At the hybrid DFT (HSE06) level, tetragonal CaTiO₃ perovskite (remark: doubtful) shows an electron band mass of 0.78 m_0. According to v2-sregTM, tetragonal SrZn₃Ga (space group I4mm) ((110)-plane biaxial strain: -0.75%) has a calculated E_gap of 0.00 eV. According to DFT (PBEsol), CaNiPt3S5O3 (space group Cm) (remark: not the ground state) has a largest local spin magnetic moment μ_spin of 0.000 Bohr magnetons. At the EAM (force field) level, trigonal Au₃Cu₂ (space group P3̄m1) (+2.4% strain applied along the [112̄0] axis) shows an average volume per atom of 16.0 Å³ per atom. At the SG4 level, trigonal BaGe₄O₉ (space group P321) ((112̄0) biaxial strain, ε∥ = +1.6%, ε⊥ = 0) shows a calculated direct band gap of 3.177 eV. According to r2SCAN+rVV10, Co3Ge (space group Fm-3m) has a D(E) averaged from about 0.2 eV below to about 0.2 eV above EF of 0.726 states/eV per atom, a mean carrier speed at the Fermi energy of 3.556 10⁵ m/s, a spin polarization near EF of -52.21 % and a largest local spin magnetic moment μ_spin of 1.789 Bohr magnetons. According to DFT (PBEsol), trigonal Nb₄Al₃Mo₂ (space group P3̄m1) has a lowest zone-centre optic mode frequency (negative when imaginary) of 91.89 1/cm. According to LAK, alpha-Ta ((111) biaxial strain, ε∥ = +1%, ε⊥ = 0) has a D(E) averaged from about 0.2 eV below to about 0.2 eV above EF of 1.302 states/eV per atom, a mean carrier speed at the Fermi energy of 5.631 10⁵ m/s, an elastic strain energy of 5.225 meV atom⁻¹ and an avg. in-plane stress (+ = tension) of 4.321 GPa. According to MS-PBEl, CoAl6 (space group R-3m) (spins alternating (11-20) planes) has a net magnetization of 0.00 μ_B/atom. According to TASK, double perovskite Cs₂NaYbCl₆ ((001)-plane biaxial strain: -2.4%) (remark: doubtful) has a hole effective mass (harmonic mean over directions) of 1.868 m_0. According to rVV10, monoclinic C₁₄H₈S₂ (space group P2₁/c) has a bulk modulus of 14 GPa. At the DFT (r2SCAN) level, orthorhombic La₂Pt₈P (space group Amm2) (+1.6% strain applied along the [100] axis) shows a D(E) averaged from about 0.4 eV below to about 0.4 eV above EF of 0.438 states/eV per atom, an elastic strain energy of 2.887 meV atom⁻¹ and a tension-positive uniaxial stress of 3.106 GPa. According to r2SCAN+SOC, NaLi3ZrSe2S2 (space group Cmm2) (remark: doubtful) has an electron band mass of 1.12 m_0. According to DFT (r2SCAN), tetragonal Ca₃HfTiO₇ (space group I4mm) (under an applied pressure of 8 GPa) has an average volume per atom of 12.4 Å³ per atom. At the PET-OMAD-S (machine-learned potential) level, trigonal AgNiIn₂ (space group P3m1) (under an applied pressure of 16 GPa) shows an average volume per atom of 16.1 Å³ per atom. At the hybrid DFT (HSE06) level, tetragonal Ta₃Ir₄Ag (space group P4/mmm) shows a calculated E_gap of 0.00 eV.